Relaxed structures from a DFT study of these cases:
- a Si dangling bond (backed by three Si) with As in place of the Si near the interface of HfO2 on Si(001)
- a Si dangling bond (backed by three Si) near the interface of HfO2 on Si(001)

They can include metastable forms and reference structures, such as a clean host or a free molecule. Learned potentials proposed many of the starting structures, and made any amorphous part.

A periodic cell (AsH3Hf39O90Si103, charge -2), relaxed in r2SCAN:
236
Lattice="10.8885 0 0 0 10.8885 0 -0.3885 -0.5417 31.6355" pbc="T T T"
O 1.335 9.343 0.16
O 1.202 4.149 0.267
Si 7.635 8.375 0.391
Si 0.166 10.474 0.413
Si 5.356 10.705 0.439
Si 2.41 3.069 0.557
Si 5.832 4.97 0.735
Si 10.875 5.183 0.664
Si 2.393 8.215 0.712
Si 7.444 3.171 0.753
Si 1.239 1.309 1.694
Si 9.327 9.471 1.703
Si 6.534 1.327 1.858
Si 9.31 4.021 1.939
Si 3.979 4.1 1.942
Si 6.698 6.79 1.91
Si 3.93 9.498 1.9
Si 1.14 6.74 1.99
Si 8.018 -0.026 3.126
Si 2.554 0.014 3.197
Si 10.73 2.597 3.164
Si 5.286 8.118 3.247
Si 10.626 8.146 3.219
Si 5.219 2.65 3.301
Si 2.592 5.437 3.29
Si 8.057 5.468 3.311
Si 1.159 9.516 4.544
Si 6.672 9.51 4.55
Si 9.361 1.295 4.565
Si 1.198 4.009 4.554
Si 6.634 4.056 4.595
Si 3.918 6.797 4.649
Si 3.877 1.312 4.656
Si 9.386 6.8 4.682
Si 5.296 -0.046 5.938
Si 10.702 -0.042 5.946
Si 8.015 2.679 5.925
Si 10.766 5.395 5.947
Si 2.526 8.16 5.94
Si 2.531 2.689 5.978
Si 5.276 5.412 5.972
Si 7.993 8.163 5.967
Si 1.167 1.322 7.316
Si 6.649 1.323 7.312
Si 9.379 4.044 7.289
Si 3.91 4.051 7.339
Si 1.212 6.765 7.334
Si 6.64 6.79 7.316
Si 3.919 9.493 7.295
Si 9.357 9.5 7.343
Si 2.56 -0.033 8.632
Si 8.028 5.426 8.626
Si 7.996 -0.029 8.695
Si 5.283 2.68 8.674
Si 10.715 2.695 8.665
Si 2.569 5.414 8.707
Si 5.261 8.129 8.661
Si 10.717 8.123 8.679
Si 3.894 1.309 10.023
Si 9.368 1.348 10.039
Si 6.67 4.082 9.989
Si 9.365 6.749 10.046
Si 1.221 9.497 10.008
Si 6.605 9.488 10.043
Si 1.186 4.036 10.055
Si 3.946 6.772 10.063
Si -0.123 -0.011 11.345
Si 5.231 -0.037 11.387
Si 2.552 2.658 11.403
Si 8.024 2.751 11.356
Si 5.32 5.392 11.386
Si 10.733 5.405 11.409
Si 2.571 8.144 11.377
Si 7.955 8.084 11.37
Si 6.583 1.428 12.635
Si 9.37 9.489 12.596
Si 3.954 4.016 12.724
Si 1.26 6.748 12.738
Si 1.202 1.307 12.819
Si 9.381 4.059 12.806
Si 6.633 6.724 12.827
Si 3.89 9.486 12.802
Si 8 0.046 13.784
Si 10.705 8.136 13.93
Si 5.274 2.688 14.129
Si 2.669 5.393 14.072
Si 5.219 8.08 14.147
Si 2.547 -0.053 14.211
Si -0.111 2.733 14.177
Si 8.02 5.371 14.212
Si 6.686 9.608 15.136
Si 9.245 1.315 15.289
Si 9.503 6.786 15.405
Si 1.122 9.365 15.431
Si 1.344 4.114 15.526
Si 3.971 1.297 15.574
Si 6.594 4.025 15.595
Si 3.896 6.704 15.624
Si 8.129 8.356 16.393
Si 10.344 10.593 16.52
Si 5.573 -0.01 16.735
Si 0.394 5.921 16.693
Si 7.688 2.293 16.758
Si 2.934 2.972 16.886
As 2.068 7.704 16.883
Si 5.147 5.209 17.085
O 9.183 9.496 17.196
O 6.647 1.113 17.339
O 7.018 7.653 17.323
O 4.056 4.012 17.615
H 8.393 2.846 17.946
O 10.607 0.427 17.999
O 5.036 9.89 17.97
O 0.007 5.456 18.203
O 2.375 2.345 18.308
O 5.753 5.767 18.519
Hf 5.981 8.008 18.986
Hf 9.227 10.238 19.269
Hf 0.989 1.398 19.426
O 7.707 9.001 19.408
O 1.671 10.302 19.54
O 3.906 7.895 19.567
Hf 3.675 9.993 19.671
O 10.579 2.853 19.767
O 8.589 6.172 19.846
O 8.082 0.901 19.871
O 4.315 1.069 19.927
Hf 10.126 4.877 19.924
O 5.959 3.021 20.026
Hf 3.92 3.178 20.134
O 10.104 8.762 20.297
Hf 6.82 4.976 20.407
O 2.467 4.572 20.466
O 8.499 3.792 20.61
O 5.472 9.747 20.628
O 6.512 7.142 20.721
O 10.482 0.393 20.766
Hf 6.238 0.914 20.752
O 4.804 5.078 21.022
O 2.069 1.976 21.053
Hf 3.333 6.63 21.11
Hf 8.371 7.862 21.153
Hf 9.207 2.032 21.343
O 0.331 5.287 21.528
Hf 0.854 9.596 21.459
O 1.511 7.658 21.571
O 2.948 10.082 21.622
O 7.604 9.915 21.894
O 7.317 1.958 22.162
O 4.021 2.908 22.204
Hf 1.662 3.815 22.257
O 4.415 7.673 22.318
O 9.132 6.37 22.42
O -0.232 2.833 22.547
O 6.892 4.968 22.467
O 5.245 0.508 22.637
Hf 3.199 0.893 22.708
Hf 5.685 9.13 22.735
O 3.028 5.444 22.92
O 10.177 8.752 22.85
Hf 0.156 6.777 22.987
Hf 5.01 4.539 23.186
O 7.398 7.974 23.239
O 1.065 -0.237 23.255
O 9.208 0.78 23.409
O 2.035 2.27 23.667
Hf 8.611 9.764 23.708
Hf 7.825 6.02 24.005
Hf 0.204 1.492 24.073
Hf 6.792 1.502 24.071
O 0.859 5.055 24.052
O 1.641 7.741 24.339
O 5.988 3.256 24.356
O 6.654 10.372 24.431
O 3.308 -0.232 24.474
O 5.719 5.998 24.507
O 9.936 6.668 24.838
O 4.959 8.597 24.751
Hf 2.617 5.998 24.938
O 3.661 4.244 25.088
O 8.541 4.431 25.211
Hf 1.664 9.595 25.249
O 0.247 2.872 25.533
O 5.13 1.362 25.598
O 8.846 9.625 25.703
O 0.731 0.417 25.787
O 7.984 1.524 25.768
Hf 10.514 4.818 25.763
O 7.649 7.054 25.835
Hf 4.79 10.292 25.88
Hf 5.673 7.267 26.091
Hf 4.37 3.004 26.416
O 1.412 5.67 26.542
O 3.661 6.836 26.486
Hf 9.413 7.785 26.564
O 0.345 8.729 26.713
Hf 7.799 3.292 26.849
O 3.057 9.508 26.774
O 5.939 4.185 26.893
O 6.225 9.207 27.049
Hf 8.006 -0.131 27.314
Hf 0.478 1.835 27.354
O 2.504 2.701 27.352
O 9.777 3.393 27.354
O 9.893 6.005 27.511
O 4.502 0.332 27.944
O 9.821 0.504 27.861
O 7.106 1.705 28.033
Hf 2.344 6.673 28.118
O 6.117 6.735 28.112
O 8.904 8.907 28.214
O 1.437 0.229 28.545
O 7.83 4.332 28.741
O 3.679 5.286 28.681
Hf -0.068 9.73 28.694
O 4.736 2.952 28.771
Hf 3.127 9.94 28.801
Hf 5.858 4.891 28.889
Hf 10.091 4.635 29.025
O 1.639 8.469 28.984
O 0.526 2.98 29.093
O 6.936 -0.446 29.191
Hf 2.5 3.622 29.173
O 1.204 5.373 29.178
O 4.365 8.432 29.226
Hf 6.353 8.478 29.192
Hf 5.641 1.169 29.293
O 7.482 7.355 30.491
O 10.226 10.239 30.521
O 4.43 -0.043 30.644
O 2.777 2.426 30.747
O 5.376 4.86 30.804
H 7.246 2.29 30.899
O 9.784 5.114 30.919
H 2.655 6.997 31.186
O 6.078 9.009 31.567

A periodic cell (AsH3Hf39O90Si103, charge -1, net moment 1 μB), relaxed in r2SCAN:
236
Lattice="10.8885 0 0 0 10.8885 0 -0.3885 -0.5417 31.6355" pbc="T T T"
O 1.339 9.347 0.159
O 1.2 4.148 0.272
Si 7.641 8.381 0.386
Si 0.168 10.475 0.404
Si 5.366 10.713 0.434
Si 2.412 3.07 0.547
Si 7.452 3.174 0.743
Si 5.836 4.97 0.726
Si 10.874 5.186 0.655
Si 2.4 8.218 0.698
Si 1.241 1.31 1.686
Si 9.332 9.473 1.699
Si 6.542 1.334 1.854
Si 9.311 4.023 1.933
Si 3.982 4.102 1.933
Si 6.701 6.792 1.901
Si 3.936 9.501 1.888
Si 1.145 6.743 1.976
Si 8.021 -0.023 3.121
Si 2.557 0.013 3.188
Si 10.733 2.6 3.157
Si 5.289 8.122 3.239
Si 10.633 8.149 3.212
Si 5.224 2.656 3.295
Si 2.593 5.438 3.281
Si 8.058 5.469 3.305
Si 1.2 4.012 4.545
Si 1.163 9.518 4.535
Si 6.674 9.512 4.542
Si 3.881 1.313 4.644
Si 9.363 1.298 4.556
Si 6.636 4.06 4.589
Si 3.919 6.8 4.637
Si 9.389 6.801 4.67
Si 5.298 -0.045 5.934
Si 10.706 -0.041 5.94
Si 8.013 2.684 5.922
Si 10.767 5.397 5.943
Si 2.526 8.163 5.935
Si 2.533 2.692 5.971
Si 5.277 5.414 5.968
Si 7.995 8.166 5.961
Si 1.17 1.325 7.308
Si 6.649 1.326 7.308
Si 9.378 4.047 7.284
Si 3.91 4.052 7.332
Si 1.211 6.769 7.328
Si 6.641 6.793 7.308
Si 3.919 9.495 7.29
Si 9.359 9.502 7.336
Si 2.559 -0.029 8.631
Si 8.025 5.426 8.625
Si 7.997 -0.028 8.693
Si 5.284 2.684 8.673
Si 10.718 2.697 8.662
Si 2.567 5.415 8.706
Si 5.263 8.132 8.659
Si 10.718 8.127 8.679
Si 3.893 1.314 10.022
Si 9.369 1.35 10.035
Si 6.669 4.084 9.989
Si 9.361 6.752 10.042
Si 1.22 9.501 10.006
Si 6.607 9.489 10.04
Si 1.187 4.037 10.053
Si 3.946 6.774 10.059
Si -0.123 -0.007 11.349
Si 5.232 -0.036 11.388
Si 2.551 2.662 11.408
Si 8.024 2.752 11.357
Si 5.319 5.395 11.389
Si 10.73 5.406 11.409
Si 2.57 8.148 11.376
Si 7.952 8.087 11.375
Si 6.585 1.428 12.635
Si 9.367 9.494 12.597
Si 3.952 4.021 12.727
Si 1.254 6.756 12.732
Si 1.201 1.312 12.822
Si 9.378 4.061 12.806
Si 6.631 6.726 12.83
Si 3.889 9.487 12.8
Si 7.998 0.048 13.796
Si 10.703 8.14 13.941
Si 5.277 2.691 14.134
Si 2.661 5.401 14.078
Si 2.549 -0.051 14.215
Si -0.114 2.736 14.182
Si 8.018 5.372 14.218
Si 5.216 8.085 14.153
Si 6.686 9.605 15.145
Si 9.248 1.318 15.298
Si 9.497 6.786 15.413
Si 1.129 9.365 15.438
Si 1.338 4.114 15.528
Si 3.97 1.301 15.575
Si 6.595 4.029 15.604
Si 3.885 6.716 15.629
Si 8.123 8.354 16.413
Si 10.345 10.593 16.538
Si 5.569 -0.009 16.745
Si 0.389 5.918 16.707
Si 7.688 2.296 16.776
Si 2.928 2.97 16.893
As 2.066 7.708 16.899
Si 5.139 5.216 17.095
O 9.183 9.494 17.198
O 6.646 1.113 17.339
O 7.002 7.653 17.325
O 4.047 4.017 17.6
O 10.6 0.429 18.006
H 8.39 2.848 17.964
O 5.027 9.892 17.968
O 0.011 5.455 18.213
O 2.368 2.337 18.303
O 5.742 5.769 18.525
Hf 5.976 8.007 19.007
Hf 9.226 10.238 19.283
Hf 0.989 1.4 19.441
O 7.709 8.997 19.406
O 1.666 10.299 19.538
O 3.901 7.892 19.566
Hf 3.668 9.991 19.679
O 10.575 2.851 19.768
O 8.583 6.165 19.841
O 8.081 0.902 19.872
O 4.318 1.064 19.927
Hf 10.121 4.873 19.938
O 5.963 3.019 20.023
Hf 3.927 3.173 20.16
O 10.107 8.756 20.296
Hf 6.821 4.969 20.419
O 2.469 4.565 20.471
O 8.5 3.789 20.626
O 5.473 9.735 20.622
O 6.514 7.138 20.731
O 10.48 0.389 20.771
Hf 6.238 0.902 20.758
O 4.805 5.071 21.03
O 2.073 1.972 21.06
Hf 3.329 6.623 21.115
Hf 8.376 7.859 21.158
Hf 9.203 2.026 21.356
O 0.334 5.284 21.531
Hf 0.853 9.59 21.464
O 1.511 7.653 21.572
O 2.946 10.077 21.623
O 7.607 9.912 21.888
O 7.309 1.953 22.166
O 4.031 2.896 22.215
Hf 1.659 3.813 22.266
O 4.413 7.67 22.317
O 9.131 6.363 22.416
O -0.232 2.831 22.549
O 6.893 4.96 22.475
O 5.242 0.491 22.636
Hf 3.197 0.883 22.719
Hf 5.687 9.121 22.738
O 10.174 8.747 22.845
O 3.028 5.441 22.922
Hf 0.154 6.774 22.989
Hf 5.011 4.536 23.197
O 7.403 7.973 23.239
O 1.065 -0.241 23.257
O 9.209 0.78 23.401
O 2.035 2.265 23.671
Hf 8.611 9.764 23.709
Hf 7.827 6.018 24.006
Hf 0.204 1.488 24.077
Hf 6.787 1.5 24.076
O 0.858 5.051 24.052
O 1.637 7.739 24.339
O 5.989 3.257 24.372
O 6.659 10.368 24.432
O 3.304 -0.239 24.478
O 5.72 5.998 24.506
O 4.96 8.595 24.748
O 9.933 6.666 24.836
Hf 2.616 5.998 24.938
O 3.661 4.244 25.085
O 8.541 4.429 25.208
Hf 1.661 9.591 25.252
O 0.246 2.869 25.534
O 5.128 1.355 25.59
O 8.854 9.624 25.701
O 0.729 0.412 25.789
O 7.988 1.523 25.763
Hf 10.512 4.814 25.762
O 7.648 7.051 25.836
Hf 4.791 10.287 25.88
Hf 5.672 7.263 26.091
Hf 4.373 3.002 26.409
O 1.41 5.665 26.54
O 3.659 6.834 26.485
Hf 9.41 7.781 26.564
O 0.347 8.721 26.72
Hf 7.796 3.294 26.844
O 3.058 9.499 26.775
O 5.936 4.189 26.891
O 6.228 9.206 27.045
Hf 8.008 -0.128 27.308
O 2.504 2.701 27.346
Hf 0.478 1.834 27.355
O 9.774 3.39 27.353
O 9.892 6.001 27.508
O 4.499 0.332 27.937
O 9.821 0.502 27.861
O 7.102 1.708 28.023
Hf 2.333 6.67 28.113
O 6.115 6.737 28.111
O 8.899 8.904 28.213
O 1.436 0.227 28.546
O 7.827 4.333 28.739
O 3.674 5.291 28.681
Hf -0.068 9.727 28.689
O 4.733 2.955 28.767
Hf 3.127 9.935 28.794
Hf 5.855 4.893 28.882
Hf 10.086 4.632 29.02
O 1.643 8.466 28.988
O 0.526 2.979 29.092
O 6.939 -0.441 29.186
Hf 2.501 3.623 29.164
O 1.199 5.372 29.178
O 4.382 8.451 29.243
Hf 6.365 8.482 29.181
Hf 5.638 1.17 29.282
O 7.489 7.359 30.49
O 10.221 10.238 30.519
O 4.44 -0.024 30.652
O 2.779 2.429 30.742
O 5.373 4.862 30.8
H 7.264 2.291 30.896
O 9.778 5.114 30.917
H 2.663 6.997 31.176
O 6.092 9.02 31.578

A periodic cell (AsH3Hf39O90Si103), relaxed in r2SCAN:
236
Lattice="10.8885 0 0 0 10.8885 0 -0.3885 -0.5417 31.6355" pbc="T T T"
O 1.341 9.351 0.156
O 1.2 4.147 0.27
Si 7.646 8.382 0.378
Si 0.169 10.479 0.396
Si 5.371 10.714 0.425
Si 2.414 3.072 0.536
Si 10.876 5.187 0.646
Si 7.456 3.178 0.73
Si 5.838 4.972 0.717
Si 2.403 8.219 0.681
Si 1.244 1.312 1.674
Si 9.336 9.476 1.69
Si 6.547 1.337 1.84
Si 9.313 4.024 1.922
Si 3.984 4.103 1.922
Si 6.705 6.793 1.891
Si 3.939 9.501 1.874
Si 1.15 6.746 1.962
Si 8.024 -0.021 3.107
Si 10.736 2.602 3.143
Si 2.56 0.014 3.172
Si 5.292 8.123 3.225
Si 10.638 8.15 3.197
Si 5.228 2.657 3.28
Si 2.596 5.441 3.266
Si 8.061 5.47 3.292
Si 9.365 1.301 4.54
Si 1.202 4.015 4.528
Si 1.167 9.52 4.518
Si 6.676 9.514 4.525
Si 3.885 1.314 4.625
Si 6.638 4.062 4.572
Si 3.921 6.802 4.62
Si 9.394 6.803 4.652
Si 5.301 -0.044 5.919
Si 10.709 -0.04 5.923
Si 8.015 2.686 5.906
Si 10.769 5.398 5.928
Si 2.528 8.165 5.92
Si 7.998 8.167 5.944
Si 2.536 2.694 5.952
Si 5.278 5.415 5.951
Si 1.173 1.329 7.288
Si 6.651 1.328 7.29
Si 9.379 4.049 7.267
Si 3.912 4.053 7.314
Si 1.213 6.771 7.311
Si 6.643 6.794 7.288
Si 3.92 9.498 7.273
Si 9.362 9.502 7.317
Si 2.561 -0.025 8.619
Si 10.722 2.699 8.647
Si 8.023 5.427 8.612
Si 5.265 8.133 8.645
Si 8 -0.027 8.679
Si 5.286 2.686 8.661
Si 2.569 5.415 8.692
Si 10.719 8.129 8.666
Si 3.895 1.318 10.009
Si 9.374 1.352 10.018
Si 1.189 4.037 10.04
Si 6.671 4.083 9.978
Si 3.948 6.775 10.043
Si 9.359 6.754 10.026
Si 1.222 9.504 9.992
Si 6.61 9.488 10.024
Si -0.119 -0.004 11.346
Si 8.028 2.752 11.35
Si 5.235 -0.037 11.382
Si 2.552 2.665 11.403
Si 5.32 5.396 11.385
Si 10.728 5.406 11.403
Si 7.951 8.087 11.37
Si 2.573 8.152 11.367
Si 6.591 1.427 12.629
Si 9.364 9.497 12.59
Si 3.95 4.025 12.725
Si 1.249 6.766 12.718
Si 1.203 1.317 12.818
Si 9.376 4.061 12.8
Si 6.632 6.727 12.827
Si 3.891 9.486 12.792
Si 7.998 0.047 13.812
Si 10.703 8.144 13.955
Si 5.282 2.694 14.137
Si 2.652 5.41 14.083
Si 2.553 -0.051 14.218
Si -0.115 2.737 14.185
Si 8.018 5.371 14.223
Si 5.215 8.088 14.157
Si 6.69 9.597 15.156
Si 9.255 1.317 15.307
Si 9.493 6.783 15.423
Si 1.141 9.363 15.448
Si 1.335 4.111 15.528
Si 3.973 1.303 15.573
Si 6.598 4.03 15.612
Si 3.876 6.729 15.633
Si 8.12 8.347 16.438
Si 10.35 10.59 16.561
Si 0.386 5.912 16.725
Si 5.566 -0.011 16.756
Si 7.693 2.297 16.794
Si 2.922 2.964 16.897
As 2.066 7.71 16.918
Si 5.134 5.22 17.105
O 9.187 9.488 17.202
O 6.65 1.111 17.335
O 6.986 7.65 17.329
O 4.038 4.02 17.578
O 10.594 0.43 18.018
H 8.394 2.846 17.981
O 5.018 9.893 17.966
O 0.016 5.45 18.225
O 2.356 2.325 18.291
O 5.728 5.77 18.532
Hf 5.972 8.005 19.031
Hf 9.226 10.238 19.304
O 7.714 8.991 19.402
Hf 0.993 1.402 19.461
O 1.664 10.298 19.537
O 3.899 7.89 19.567
Hf 3.666 9.993 19.692
O 10.574 2.849 19.772
O 8.581 6.157 19.837
O 8.082 0.906 19.877
O 4.327 1.06 19.926
O 5.973 3.019 20.023
Hf 10.119 4.869 19.958
Hf 3.94 3.17 20.198
O 10.111 8.751 20.3
Hf 6.828 4.961 20.439
O 2.477 4.559 20.479
O 5.48 9.724 20.617
O 8.506 3.786 20.65
O 6.517 7.132 20.742
O 10.482 0.386 20.78
Hf 6.242 0.891 20.768
O 4.812 5.064 21.046
O 2.083 1.971 21.068
Hf 3.33 6.619 21.125
Hf 8.382 7.857 21.167
Hf 9.203 2.019 21.376
O 0.342 5.284 21.538
Hf 0.855 9.585 21.472
O 1.516 7.651 21.576
O 2.948 10.073 21.627
O 7.617 9.909 21.881
O 7.304 1.947 22.175
O 4.047 2.884 22.234
Hf 1.661 3.815 22.28
O 4.415 7.669 22.32
O 9.136 6.358 22.412
O 6.899 4.95 22.488
O 5.241 0.473 22.639
O -0.226 2.832 22.554
Hf 3.197 0.872 22.737
Hf 5.693 9.115 22.746
O 10.18 8.745 22.846
O 3.033 5.44 22.927
Hf 0.159 6.774 22.996
Hf 5.016 4.536 23.215
O 7.414 7.973 23.24
O 1.072 -0.239 23.258
O 9.218 0.78 23.395
O 2.039 2.265 23.678
Hf 8.617 9.766 23.713
Hf 7.836 6.018 24.013
Hf 0.208 1.487 24.085
Hf 6.785 1.497 24.088
O 0.863 5.049 24.055
O 1.637 7.739 24.341
O 5.989 3.257 24.396
O 6.672 10.364 24.431
O 3.304 -0.245 24.488
O 5.728 6.001 24.508
O 4.967 8.596 24.749
O 9.936 6.665 24.836
Hf 2.619 6.001 24.944
O 3.666 4.248 25.086
O 8.548 4.428 25.209
Hf 1.662 9.586 25.262
O 0.252 2.868 25.538
O 5.129 1.346 25.588
O 8.867 9.625 25.702
O 0.729 0.409 25.792
O 7.997 1.523 25.761
Hf 10.518 4.812 25.765
O 7.653 7.053 25.838
Hf 4.79 10.283 25.889
Hf 5.677 7.263 26.094
Hf 4.384 3.003 26.404
O 1.413 5.666 26.543
O 3.663 6.838 26.486
Hf 9.413 7.78 26.568
O 0.353 8.716 26.73
Hf 7.801 3.296 26.844
O 3.06 9.495 26.782
O 5.942 4.196 26.892
O 6.234 9.206 27.046
Hf 8.015 -0.126 27.307
O 2.512 2.703 27.341
Hf 0.484 1.834 27.358
O 9.778 3.39 27.355
O 9.896 6 27.508
O 4.501 0.332 27.937
O 9.825 0.503 27.863
O 7.102 1.709 28.015
Hf 2.336 6.674 28.115
O 6.122 6.74 28.11
O 8.901 8.905 28.214
O 1.44 0.227 28.548
O 7.83 4.332 28.74
O 3.679 5.296 28.679
Hf -0.064 9.728 28.688
O 4.738 2.959 28.764
Hf 3.13 9.937 28.802
Hf 5.861 4.896 28.879
Hf 10.093 4.633 29.018
O 1.649 8.469 28.997
O 0.535 2.982 29.091
O 6.944 -0.436 29.187
Hf 2.51 3.627 29.156
O 1.204 5.375 29.18
O 4.392 8.456 29.246
Hf 6.375 8.486 29.175
Hf 5.641 1.173 29.276
O 7.497 7.359 30.487
O 10.217 10.243 30.516
O 4.439 -0.022 30.65
O 2.785 2.43 30.737
O 5.369 4.869 30.797
H 7.279 2.297 30.886
O 9.775 5.119 30.915
H 2.667 7.001 31.16
O 6.099 9.022 31.579

A periodic cell (AsH3Hf39O90Si103), relaxed in HSE06:
236
Lattice="10.8885 0 0 0 10.8885 0 -0.3885 -0.5417 31.6355" pbc="T T T"
O 1.346 9.358 0.186
O 1.192 4.141 0.309
Si 7.645 8.397 0.401
Si 0.174 10.483 0.408
Si 5.382 10.729 0.452
Si 2.411 3.075 0.561
Si 5.843 4.973 0.739
Si 10.875 5.189 0.662
Si 2.404 8.229 0.716
Si 7.457 3.185 0.775
Si 1.241 1.317 1.695
Si 9.338 9.485 1.707
Si 6.548 1.343 1.877
Si 9.314 4.036 1.949
Si 3.985 4.107 1.94
Si 6.702 6.802 1.907
Si 3.941 9.515 1.896
Si 1.146 6.749 1.981
Si 8.028 -0.016 3.128
Si 2.558 0.022 3.191
Si 10.735 2.607 3.16
Si 5.29 8.13 3.241
Si 10.634 8.155 3.212
Si 5.223 2.663 3.301
Si 2.595 5.445 3.281
Si 8.056 5.481 3.308
Si 1.201 4.019 4.54
Si 1.164 9.524 4.529
Si 6.676 9.518 4.539
Si 3.88 1.32 4.643
Si 9.365 1.307 4.556
Si 6.635 4.069 4.583
Si 3.918 6.808 4.632
Si 9.39 6.81 4.667
Si 5.299 -0.04 5.927
Si 10.707 -0.037 5.932
Si 8.01 2.691 5.914
Si 10.766 5.402 5.935
Si 2.523 8.169 5.928
Si 2.531 2.699 5.964
Si 5.274 5.419 5.959
Si 7.994 8.172 5.956
Si 1.169 1.332 7.294
Si 6.647 1.332 7.295
Si 3.908 4.057 7.32
Si 9.375 4.053 7.27
Si 1.209 6.774 7.316
Si 6.638 6.797 7.294
Si 3.916 9.501 7.277
Si 9.358 9.507 7.324
Si 2.556 -0.024 8.619
Si 10.715 2.701 8.648
Si 8.018 5.428 8.612
Si 5.259 8.136 8.646
Si 7.995 -0.024 8.681
Si 5.281 2.688 8.662
Si 2.563 5.418 8.694
Si 10.714 8.13 8.668
Si 3.89 1.319 10.006
Si 9.368 1.355 10.017
Si 1.183 4.038 10.036
Si 6.665 4.085 9.975
Si 3.942 6.778 10.041
Si 9.352 6.755 10.023
Si 1.217 9.506 9.989
Si 6.603 9.491 10.021
Si -0.127 -0.004 11.339
Si 8.022 2.753 11.344
Si 5.229 -0.037 11.376
Si 2.544 2.663 11.394
Si 5.313 5.397 11.378
Si 10.721 5.406 11.395
Si 7.942 8.087 11.361
Si 2.566 8.153 11.36
Si 6.585 1.427 12.617
Si 9.355 9.495 12.577
Si 3.942 4.023 12.71
Si 1.242 6.766 12.706
Si 1.196 1.316 12.807
Si 9.37 4.061 12.791
Si 6.625 6.728 12.816
Si 3.883 9.486 12.783
Si 7.99 0.044 13.797
Si 10.693 8.141 13.937
Si 5.273 2.693 14.118
Si 2.642 5.407 14.063
Si 5.206 8.086 14.143
Si 2.544 -0.052 14.204
Si -0.123 2.736 14.171
Si 8.01 5.373 14.207
Si 6.679 9.596 15.142
Si 9.25 1.312 15.289
Si 9.484 6.785 15.406
Si 1.13 9.357 15.428
Si 1.327 4.111 15.508
Si 3.966 1.304 15.551
Si 6.587 4.031 15.588
Si 3.866 6.721 15.609
Si 8.113 8.352 16.423
Si 10.341 10.584 16.548
Si 5.555 -0.008 16.738
Si 0.376 5.909 16.704
Si 7.682 2.296 16.759
Si 2.915 2.963 16.874
As 2.056 7.7 16.885
Si 5.124 5.218 17.086
O 9.178 9.489 17.189
O 6.639 1.115 17.3
O 6.982 7.665 17.32
O 4.029 4.019 17.545
H 8.38 2.84 17.948
O 10.593 0.416 18.007
O 5.008 9.908 17.956
O -0.001 5.449 18.201
O 2.343 2.316 18.257
O 5.719 5.768 18.508
Hf 5.973 8.004 19.025
Hf 9.226 10.233 19.296
Hf 0.996 1.4 19.446
O 7.719 8.98 19.406
O 1.669 10.303 19.533
O 3.902 7.898 19.563
Hf 3.671 9.997 19.693
O 10.575 2.845 19.766
O 8.585 6.149 19.848
O 8.081 0.894 19.881
O 4.328 1.065 19.941
Hf 10.122 4.863 19.943
O 5.971 3.016 20.044
Hf 3.943 3.173 20.216
O 10.106 8.755 20.303
Hf 6.831 4.956 20.448
O 2.484 4.567 20.485
O 8.512 3.781 20.64
O 5.484 9.728 20.612
O 6.52 7.12 20.726
O 10.486 0.387 20.764
Hf 6.243 0.89 20.776
O 2.088 1.985 21.052
O 4.815 5.063 21.051
Hf 3.334 6.622 21.126
Hf 8.378 7.851 21.164
Hf 9.208 2.015 21.366
O 0.336 5.281 21.531
Hf 0.853 9.584 21.466
O 1.514 7.65 21.574
O 2.941 10.077 21.62
O 7.611 9.898 21.888
O 7.316 1.933 22.185
O 4.038 2.89 22.242
Hf 1.657 3.817 22.277
O 4.419 7.674 22.315
O 9.136 6.364 22.42
O -0.225 2.824 22.547
O 6.9 4.946 22.494
O 5.238 0.474 22.64
Hf 3.191 0.87 22.732
O 10.184 8.746 22.847
Hf 5.694 9.116 22.751
O 3.035 5.447 22.927
Hf 0.156 6.774 22.994
Hf 5.013 4.541 23.22
O 7.413 7.968 23.237
O 1.081 -0.237 23.253
O 9.233 0.766 23.394
O 2.034 2.263 23.666
Hf 8.615 9.761 23.711
Hf 7.838 6.015 24.019
Hf 0.209 1.485 24.08
Hf 6.773 1.495 24.095
O 0.865 5.053 24.054
O 1.633 7.737 24.343
O 5.965 3.249 24.402
O 6.672 10.363 24.425
O 3.31 -0.251 24.483
O 5.739 5.997 24.515
O 9.935 6.656 24.838
O 4.977 8.59 24.755
Hf 2.614 6.003 24.942
O 3.668 4.258 25.082
O 8.55 4.424 25.22
Hf 1.664 9.589 25.256
O 0.251 2.863 25.537
O 5.128 1.338 25.599
O 8.861 9.615 25.701
O 0.738 0.411 25.784
O 7.985 1.518 25.764
Hf 10.519 4.807 25.767
O 7.658 7.049 25.841
Hf 4.794 10.275 25.888
Hf 5.684 7.257 26.103
Hf 4.39 3.008 26.392
O 1.416 5.664 26.541
O 3.663 6.833 26.487
Hf 9.421 7.777 26.566
O 0.351 8.725 26.724
O 3.064 9.496 26.775
Hf 7.812 3.289 26.86
O 5.949 4.177 26.907
O 6.231 9.191 27.049
Hf 8.028 -0.133 27.312
O 2.526 2.698 27.343
Hf 0.497 1.83 27.355
O 9.791 3.391 27.358
O 9.907 5.995 27.51
O 4.515 0.313 27.945
O 9.839 0.497 27.86
O 7.126 1.698 28.032
Hf 2.341 6.655 28.114
O 6.119 6.729 28.122
O 8.917 8.905 28.21
O 1.449 0.218 28.546
O 7.836 4.325 28.742
O 3.687 5.28 28.682
Hf -0.056 9.725 28.689
O 4.747 2.942 28.778
Hf 3.134 9.926 28.787
Hf 5.862 4.879 28.892
Hf 10.106 4.627 29.023
O 1.657 8.455 28.981
O 0.547 2.976 29.084
O 6.954 -0.45 29.181
Hf 2.52 3.613 29.163
O 1.217 5.358 29.182
Hf 6.374 8.48 29.181
Hf 5.655 1.157 29.278
O 4.399 8.466 29.265
O 7.489 7.377 30.512
O 10.238 10.237 30.524
O 4.474 -0.002 30.675
O 2.773 2.439 30.761
O 5.385 4.844 30.814
H 7.285 2.299 30.935
O 9.793 5.106 30.92
H 2.667 7.01 31.197
O 6.106 9.038 31.617
